{"compound": "(2×1)-reconstructed Si(100) carrying one Cl on every dimer atom", "system": "etch step (*O)2(*SiCl)SiCl + Cl(g) → (*O)(*SiCl)SiCl2 + *O• (Cl• breaking the Si-O back bond, from the Si side; O inserted in two of its back bonds), 1.18 nm² surface cell", "method": "rev-vdW-DF2//r²SCAN+rVV10", "remark": "not checked against measurements; without the halogen atom's spin-orbit coupling", "pre-reaction adsorption energy, negative for a bound state [eV]": -0.44}
{"compound": "α-cristobalite SiO2(101) with 4.9 NH2 per nm²", "system": "etch step (*O)3SiF + HCl(g) → (*O)2SiClF + *OH (HCl breaking the Si-O back bond), 1.63 nm² cell", "method": "RPBE//r²SCAN+rVV10", "remark": "not checked against measurements; a proton is already shared or passed in the adsorbed state; the surface is metastable, as it has a lower form", "pre-reaction adsorption energy (negative = favorable) [eV]": -0.30}
{"compound": "Ge(111) with a monolayer of Br (one on each outermost Ge atom)", "system": "etch step (*Ge)3GeBr + H(g) → (*Ge)2GeHBr + *Ge• (H• breaking the Ge-Ge back bond), 1.25 nm² surface cell", "method": "RPBE//r²SCAN+rVV10", "remark": "not checked against measurements", "pre-reaction adsorption energy (negative = favorable) [eV]": 0.07, "energy of the product state with respect to the non-interacting reactants [eV]": -0.49}
{"compound": "bare β-Si3N4(0001)", "system": "reaction AlMe3 → AlMe2* + Me* (dissociative adsorption), 1.50 nm² supercell", "method": "rev-vdW-DF2//r²SCAN+rVV10", "remark": "not checked against measurements", "adsorption energy prior to reaction (negative values indicate binding) [eV]": -2.71}
{"compound": "bare α-Al2O3(0001)", "system": "reaction SiH(NMe2)3 → SiH(NMe2)2* + NMe2* (dissociative adsorption), 1.37 nm² supercell", "method": "rev-vdW-DF2//r²SCAN+rVV10", "remark": "not checked against measurements", "adsorption energy prior to reaction (negative values indicate binding) [eV]": -2.27, "reaction energy from infinitely separated reactants to the product, best site found [eV]": -2.78}